Calculated properties

DFT-r2SCAN predicts that monoclinic Ni$_{3}$Ta has a Fermi velocity (RMS average) of 2.81 10⁵ m/s.
DFT-r2SCAN predicts that LiO$_{4}$Ti$_{3}$ (space group No. 221) has a Fermi velocity (RMS average) of 4.47 10⁵ m/s.
DFT-r2SCAN gives RhSn (space group No. 14) a Fermi velocity (RMS average) of 3.44 10⁵ m/s.
DFT-r2SCAN gives HfSbTi$_{2}$ (space group No. 82) a Fermi velocity (RMS average) of 1.40 10⁵ m/s.
DFT-r2SCAN gives Al$_{3}$V (space group No. 139) a Fermi velocity (RMS average) of 2.99 10⁵ m/s.
DFT-r2SCAN gives Hf$_{5}$Si$_{3}$ (space group No. 193) a Fermi velocity (RMS average) of 4.25 10⁵ m/s.
DFT-r2SCAN gives BaBi$_{6}$Cs (space group No. 166) a Fermi velocity (RMS average) of 4.48 10⁵ m/s and an ω$_{p}$,mid/ω$_{p}$,min of 6.5.
DFT-r2SCAN gives BLaPt$_{3}$ (space group No. 99) a Fermi velocity (RMS average) of 8.44 10⁵ m/s.
DFT-r2SCAN predicts that Ni$_{2}$Sc$_{2}$Sn (space group No. 127) has a Fermi velocity (RMS average) of 4.18 10⁵ m/s.
r2SCAN+rVV10 gives Bi$_{6}$BrNi (space group No. 8) a Fermi velocity (RMS average) of 4.88 10⁵ m/s, a ħω_p (minimum over directions) of 0.94 eV, a ρ × λ of 49.4 10⁻¹⁶ Ω m², a minimum ρλ over the transport axes of 19.7 10⁻¹⁶ Ω m², a highest ρλ among the transport axes of 244.7 10⁻¹⁶ Ω m² and an ω$_{p}$,max of 3.59 eV.
DFT-r2SCAN predicts that AlNb$_{2}$ (space group No. 139) has a Fermi velocity (RMS average) of 4.24 10⁵ m/s and a largest plasma frequency divided by the smallest of 1.23.
DFT-r2SCAN predicts that TaPd (space group P4/nmm) has a Fermi velocity (RMS average) of 5.62 10⁵ m/s.
DFT-r2SCAN gives FeMn$_{2}$Ni$_{2}$ (space group No. 139) a Fermi velocity (RMS average) of 3.73 10⁵ m/s.
DFT-r2SCAN gives Mn$_{3}$Si$_{2}$V$_{2}$ (space group No. 71) a Fermi velocity (RMS average) of 3.12 10⁵ m/s and a majority-spin plasma frequency squared minus minority-spin plasma frequency squared of 1.1 eV².
DFT-r2SCAN gives AsSe$_{3}$Zr$_{3}$ (space group No. 156) a Fermi velocity (RMS average) of 2.21 10⁵ m/s and a largest plasma frequency divided by the smallest of 7.36.
DFT-r2SCAN predicts that PPtSr (space group No. 194) has a Fermi velocity (RMS average) of 6.61 10⁵ m/s and an ω$_{p}$,mid/ω$_{p}$,min of 5.0.